Simulation summary

formula, case, method, remark, result
freestanding 10-cation-layer (010) slab cleaved from bulk C2/m β-Ga₂O₃, "indexed in a 12.2 × 3.0 × 5.8 Å basis, double-sided NH₃ adsorption, 3 per side per 69 Å² cell", r2SCAN+rVV10, not checked against measurements, "out-of-plane distance between metal-ion layers 1 and 2, numbered from each free surface and averaged over the two 1.385 angstrom; out-of-plane distance between metal-ion layers 2 and 3, numbered from each free surface and averaged over the two 1.602 angstrom; out-of-plane distance between metal-ion layers 3 and 4, numbered from each free surface and averaged over the two 1.493 angstrom; out-of-plane distance between metal-ion layers 4 and 5, numbered from each free surface and averaged over the two 1.538 angstrom; out-of-plane distance between metal-ion layers 5 and 6, numbered from each free surface and averaged over the two 1.507 angstrom"
"free-standing ZrO₂ slab (parent phase: cubic Fm-3m, orientation: (111), cation layers: 5)", "2 O removed per 45 Å² of each surface, with 2 F added in place of each", r2SCAN+rVV10, "not checked against measurements; the film left that phase as it relaxed, and what it became depends on the search", "out-of-plane distance between metal-ion layers 1 and 2, numbered from each free surface and averaged over the two 3.107 angstrom; out-of-plane distance between metal-ion layers 2 and 3, numbered from each free surface and averaged over the two 3.056 angstrom"
a free-standing (-101) film of 8 cation layers cut from monoclinic (P21/c) HfO2, with 3 H2O taken up on each face per 35 Å² cell, r2SCAN+rVV10, not checked against measurements, "out-of-plane distance between metal-ion layers 1 and 2, numbered from each free surface and averaged over the two 2.036 angstrom; out-of-plane distance between metal-ion layers 2 and 3, numbered from each free surface and averaged over the two 1.988 angstrom; out-of-plane distance between metal-ion layers 3 and 4, numbered from each free surface and averaged over the two 1.973 angstrom; out-of-plane distance between metal-ion layers 4 and 5, numbered from each free surface and averaged over the two 1.983 angstrom"